| formula | space group | case | functional | remark | result |
|---|---|---|---|---|---|
| Ca$_{2}$In$_{2}$S$_{5}$ | No. 164 | - | r²SCAN+D3(BJ) | - | volume 24.9 Å³/atom |
| GeBi2Te4 | R-3m | Ti substituting for Bi, 1 in 8 | optB86b-vdW | - | net spin moment of the cell 1 μB; largest spin moment on one atom 0.860 μB |
| Ge$_{2}$SSe | No. 156 | As$_{\mathrm{S}}$ (site 1 of 3), 1 of 12 replaced | PET-MAD-S 1.6 (machine-learned potential) | doubtful: it relaxed to a cell whose proportions differ from the given one's by over 8% | substitution energy 0.66 eV |
| Mo$_{2}$O$_{2}$Br$_{3}$Cl$_{5}$ | No. 1 | - | rev-vdW-DF2 | - | mean electron effective mass 1.25 m_e |